Calculated properties

| compound | space group | system | functional | remark | result |
|---|---|---|---|---|---|
| ordered Cd<sub>0.25</sub>Zn<sub>0.75</sub>O | No. 166 | (0001)-plane biaxial strain: +2%, cell clamped out of plane | GGA-PBEsol | - | photon energy at which the absorption coefficient reaches 10 μm⁻¹ 2.349 eV; reflectivity R(λ = 589 nm) 21.26 %; refractive index at 589 nm 2.652; k at 589 nm 0.365; refractive index at 193 nm 2.277; k at 193 nm 1.116 |
| Ba4CaO5 | I4/m | on the lattice of Sr4CaO5 | GGA-PBEsol | - | G<sub>Hill</sub> 46.05 GPa; modulus of elasticity (Hill average) 122.1 GPa; single-crystal elastic constant C11 257.2 GPa; single-crystal elastic constant C12 107.2 GPa; single-crystal elastic constant C13 56.16 GPa |
| CsGeBiI<sub>6</sub> | No. 149 | - | r²SCAN | - | calculated lowest direct bandgap 2.774 eV |
| Ni<sub>5</sub>Co<sub>2</sub>Sn intermetallic | No. 139 | pressurized to 2.5 GPa | HSE06 | - | calculated electronic band gap 0.00 eV |
| Ta<sub>2</sub>TiSi<sub>2</sub>C<sub>5</sub> | No. 156 | - | OFR2 | - | DOS within ~0.2 eV of E<sub>F</sub> 0.326 states/eV per atom |
| YPb<sub>2</sub> intermetallic | No. 63 | - | r²SCAN | - | calculated electronic band gap 0.00 eV |
| titanium niobium nitride Ti<sub>2</sub>NbN<sub>3</sub> | No. 71 | -3% isotropic strain within the (010) plane | LAK | - | calculated electronic band gap 0.00 eV |
| TaCo<sub>6</sub>Ti<sub>5</sub> intermetallic | No. 65 | pressurized to 5 GPa | mTASK | doubtful | magnetization M 0.53 μB/atom |